formula & space group & system & method & result \\
\hline
Rh-Zn-Ga compound RhZnGa$_{2}$ & Cmcm & - & r²SCAN & shear modulus 41.9 GPa; Young's modulus 112 GPa; Poisson ratio 0.34; density 8.53 g/cm³; hydrostatic bulk modulus 107 GPa; universal anisotropy index 1.1 \\
Zr2Pd2Bi & P4/mbm & - & r²SCAN & interband ε2 (0.5 eV) 34; interband ε2 (0.75 eV) 38; interband ε2 (1 eV) 53; interband ε2 (1.25 eV) 36; interband ε2 (1.5 eV) 31; interband ε2 (2 eV) 25 \\
In-Ga-Sn compound In$_{8}$GaSn$_{6}$ & R$\bar{3}$ & 119Sn Mössbauer spectroscopy & r²SCAN & isomer shift against CaSnO3 or SnO2 (Sn) 2.74 mm/s; quadrupole splitting (Sn) -0.22 mm/s; field gradient Vzz (Sn) 2.55 ×10²¹ V/m²; field gradient's asymmetry (Sn) 0.60 \\
Rb2LiGaF6 & R-3m & - & r²SCAN & electrons per atom (filled shells, F 2p) 5.7; band centre from the valence band top (filled shells, F 2p) -1.07 eV \\
TaNbRu & P3m1 & - & r²SCAN & colour CIELAB (L*) 85; colour CIELAB (a*) 0.00; colour CIELAB (b*) 2; colour CIELAB (C*) 2 \\
C$_{18}$H$_{17}$F$_{3}$N$_{2}$ & P$\bar{1}$ & - & r2SCAN+rVV10 & electrons per atom (filled shells, C 2p) 2.8; band centre from the valence band top (filled shells, C 2p) -5.17 eV; electrons per atom (filled shells, H 1s) 0.7; band centre from the valence band top (filled shells, H 1s) -6.01 eV; electrons per atom (filled shells, N 2p) 3.0; band centre from the valence band top (filled shells, N 2p) -4.70 eV \\
Ti-Ga-Sn compound Ti$_{5}$Ga$_{2}$Sn & I4/mcm & - & r²SCAN & net spin moment (with spin-orbit coupling) 4.48 μB per formula unit \\
Ba3Si & Pnma & - & r2SCAN+rVV10 & states at the Fermi level 0.43 per eV per atom \\
LuCs$_{2}$P$_{2}$S$_{7}$ & C2 & - & r2SCAN+rVV10 & electrons per atom (filled shells, Cs 5p) 6.0; band centre from the valence band top (filled shells, Cs 5p) -7.42 eV; electrons per atom (filled shells, Lu 5d) 1.8; electrons per atom (filled shells, Lu 4f) 14; band centre from the valence band top (filled shells, Lu 4f) -4.17 eV; electrons per atom (filled shells, P 3p) 2.9 \\
potassium mercury tin sulfide K$_{2}$HgSnS$_{4}$ & C2 & - & r2SCAN+rVV10 & field gradient Vzz (Sn) -12.3 ×10²¹ V/m²; field gradient's asymmetry (Sn) 0.24 \\
zirconium nickel arsenide Zr$_{2}$Ni$_{2}$As$_{3}$ & C2/m & - & r²SCAN & plasma frequency 2.40 eV; rms Fermi velocity 2.90 ×10⁵ m/s; resistivity times mean free path 27.0 ×10⁻¹⁶ Ω m²; lowest plasma frequency 2.16 eV; highest plasma frequency 2.54 eV; resistivity times mean free path along best axis 25.5 ×10⁻¹⁶ Ω m² \\
MnAs4 & C2/m & - & r²SCAN & states at the Fermi level per eV per atom of its element (Mn 3d) 0.51; states at the Fermi level per eV per atom of its element (As 4s) 0.035; states at the Fermi level per eV per atom of its element (As 4p) 0.25 \\
barium cerium thorium nitride Ba$_{3}$CeTh$_{2}$N$_{6}$ & C2/m & - & r2SCAN shifted to the HSE06 gap & refractive index at 589 nm (nearly perpendicular to the ab plane) 2.80; refractive index at 589 nm (along b) 2.93; refractive index at 589 nm (at 3° from a) 2.94 \\
Sr$_{2}$HTeF & I$\bar{4}$m2 & - & r²SCAN & electron mass (in the ab plane) 0.81 m_e; electron mass (along c) 0.46 m_e \\
BiCuGe2S6 & C2/c & - & r2SCAN shifted to the HSE06 gap+SOC & calculated onset above band gap 0.19 eV; onset of direct absorption at 10 per μm 1.95 eV; direct absorption at 589 nm 13 per μm; efficiency of an ideal solar cell 0.5 μm thick by direct absorption 25.5 % \\
SrLaPd2P2 & P63/mmc & - & r²SCAN & permittivity at 633 nm (ε1) 7.1; permittivity at 633 nm (ε2) 15 \\